DFT-PBE predicts that Sr2TiCrO6 (space group P4/mmm) (-2.25% biaxial strain in the (001) plane, other dimensions held) has an avg. NN distance rNN of 2.063 angstrom, a shortest Cr–X distance (X in the first shell) of 1.901 angstrom and a largest Cr–ligand distance in the first coordination shell of 1.924 angstrom. DFT-PBEsol predicts that Bi2ScAlO6 (space group C2/m) (on the lattice of Bi2FeAlO6) has an avg. NN distance rNN of 1.942 angstrom and an avg. NN distance at the Sc site (6 neighbors) of 1.944 angstrom. DFT-PBEsol predicts that D019 Ti3Ga (space group No. 194) (ε_biax = +1.5% in the (0001) plane, all other strains zero) has an avg. NN distance rNN of 2.796 angstrom, a shortest Ga–X distance (X in the first shell) of 2.807 angstrom and a largest Ga–ligand distance in the first coordination shell of 2.852 angstrom. rev-vdW-DF2 predicts that Mo4 S4 Se1 Te3 (space group No. 156) (ε_biax = +1% in the (0001) plane, all other strains zero) has an avg. NN distance rNN of 2.519 angstrom, a shortest S–X distance (X in the first shell) of 2.432 angstrom and a largest S–ligand distance in the first coordination shell of 2.446 angstrom. DFT-r2SCAN gives CdHgZn2S4 (space group Cm) (-3.6% biaxial strain in the (010) plane, other dimensions held) an avg. NN distance rNN of 2.327 angstrom, a shortest Hg–X distance (X in the first shell) of 2.449 angstrom and a largest Hg–ligand distance in the first coordination shell of 2.497 angstrom. DFT-PBEsol predicts that Ca1 Ni2 O4 (space group No. 88) (ε_biax = +3.6% in the (001) plane, all other strains zero) has an avg. NN distance rNN of 1.914 angstrom, a shortest Ca–X distance (X in the first shell) of 2.496 angstrom and a largest Ca–ligand distance in the first coordination shell of 2.500 angstrom. DFT-PBEsol gives Al1 As6 In5 (space group No. 8) (uniaxial [010] strain of -3%, laterally clamped) an avg. NN distance rNN of 2.532 angstrom, a shortest As–X distance (X in the first shell) of 2.444 angstrom and a largest As–ligand distance in the first coordination shell of 2.623 angstrom. DFT-r2SCAN gives C2 Pt1 Rb2 (space group No. 164) (same cell size and shape as Cs2PtC2) an avg. NN distance rNN of 2.235 angstrom and an avg. NN distance at the Rb site (9 neighbors) of 3.556 angstrom.